Computed values

amorphous HfO2 surface with an OH density of 6.7 nm⁻², reaction O-H* + Hf(NO3)4 → O-Hf(NO3)3* + HNO3 at a full inhibitor layer of acetic acid (bound by AcOH + OH* → C2H3O2* + H2O; 6.7 per nm²), less one molecule per cell,, 1.19 nm² of surface per supercell | rev-vdW-DF2//r²SCAN+rVV10 (remark: not checked against measurements; a surface atom is drawn up, over an unknown barrier; from a constrained structure, not a true saddle; one patch of a glass that a learned potential made) | ΔE‡ relative to the separated reactants -0.14 eV | energy barrier with respect to the adsorbed state 1.22 eV | shift of the transition-state energy by the inhibitor, inhibited less uninhibited surface, each at its best site 1.00 eV